At the DFT (PBEsol) level, a 2D sheet of WSSe (biaxial strain ε∥ = -0.75%) (remark: doubtful) shows an electron affinity of 4.02 eV.
At the PET-OMAD-S (machine-learned potential) level, Cd3SeTe2 in No. 8 shows an energy difference ΔE with respect to the Cm arrangement having 39% dissimilar-atom pairs of -0.896 meV/atom.
At the DFT-LDA level, Li2TaNbO6 in R3 (-1.6% biaxial strain in the (0001) plane) shows a theoretical smallest direct gap of 3.558 eV.
At the rev-vdW-DF2 level, Pb2InVO6 in No. 25 (+2% biaxial (001) strain at constant perpendicular cell length) shows a mean nearest-neighbour distance of 1.991 Å, a shortest O–neighbor distance in the first coordination shell of 1.648 Å and a largest O–ligand distance in the first coordination shell of 2.367 Å.
According to DFT (PBEsol), Ba2ZrSnO6 in No. 123 ((110) biaxial strain, ε = +1.2%) (remark: doubtful) has a directional harmonic mean hole mass ⟨1/mh*⟩⁻¹ of 1.196 m_e.
According to DFT (PBE), delta-NbN (under an applied pressure of 12 GPa) has a cell length a of 4.366 Å, a crystal density of 8.535 g/cm^3, a mean nearest-neighbour distance of 2.183 Å, a shortest N–neighbor distance in the first coordination shell of 2.183 Å, a largest N–ligand distance in the first coordination shell of 2.183 Å and a relative change in volume ΔV/V0 of -3.531 %. As measured, NbN (cubic, Fm-3m) at ambient pressure has a = 4.39 Å (298 K). As measured, NbN (fcc, Fm-3m) at ambient pressure has a density of 8.4 g/cm³ (298 K).
At the SevenNet-0 (machine-learned potential) level, MgAlCH in No. 123 (uniaxial strain ε = +0.75% along [110]) (remark: doubtful: it relaxed to a cell whose proportions differ from the given one's by over 8%; without LO-TO splitting) shows a highest Γ-point phonon frequency of 1128 cm⁻¹.
According to DFT (PBE), CsSr2AsI2 in P-6m2 has a bulk modulus B0 of 21 GPa.